Simulation summary

formula; space group; case; method; remark; result
FePtCu2; #119; -; DFT (PBEsol); -; "D(E) averaged from about 0.2 eV below to about 0.2 eV above EF 0.764 states/eV per atom; mean Fermi velocity ⟨vF⟩ 2.902 10⁵ m/s; spin polarisation of the electronic states near the Fermi level -61.05 %; GH 66.57 GPa; VRH Young's modulus 179.7 GPa; elastic stiffness c11 244.8 GPa"
Ag4SnSb; #123; -; DFT (PBEsol); -; D(E) averaged from about 0.2 eV below to about 0.2 eV above EF 0.333 states/eV per atom
(001) Ti5MoMn6 surface; #71; 18.7 Å film; r2SCAN meta-GGA; doubtful; "D(E) averaged from about 0.2 eV below to about 0.2 eV above EF 0.759 states/eV per atom; spin polarisation of the electronic states near the Fermi level -57.95 %; max. atomic spin moment ms 3.210 Bohr magnetons"
(100) NiBi4 surface; #125; 6.5 Å film; HISS+SOC; -; D(E) averaged from about 0.2 eV below to about 0.2 eV above EF 0.471 states/eV per atom
(110) Ti2NbCo surface; #123; 6.4 Å film; r2SCAN meta-GGA; -; D(E) averaged from about 0.2 eV below to about 0.2 eV above EF 1.108 states/eV per atom
(11-20) WMo3Ru4 surface; #187; 4.1 Å film; r²SCAN+SOC; -; D(E) averaged from about 0.2 eV below to about 0.2 eV above EF 1.102 states/eV per atom
BaIr; #194; -; WC; -; "D(E) averaged from about 0.2 eV below to about 0.2 eV above EF 0.385 states/eV per atom; mean Fermi velocity ⟨vF⟩ 6.944 10⁵ m/s"
YPdAuIn; #216; -; HSE06 hybrid DFT; -; "D(E) averaged from about 0.2 eV below to about 0.2 eV above EF 0.437 states/eV per atom; mean Fermi velocity ⟨vF⟩ 7.821 10⁵ m/s"
(111) Ca2Rh surface; #225; 7.9 Å film; r2SCAN meta-GGA; -; D(E) averaged from about 0.2 eV below to about 0.2 eV above EF 0.801 states/eV per atom
(0001) Pd3In surface; #194; 9.1 Å film; r2SCAN meta-GGA; doubtful; D(E) averaged from about 0.2 eV below to about 0.2 eV above EF 0.867 states/eV per atom
(110) Hf4IrAu surface; #123; 9.1 Å film; DFT (PBEsol); -; D(E) averaged from about 0.2 eV below to about 0.2 eV above EF 0.813 states/eV per atom
(100) Sr2Ag2In surface; #15; 20.5 Å film; DFT (PBEsol); -; D(E) averaged from about 0.2 eV below to about 0.2 eV above EF 0.601 states/eV per atom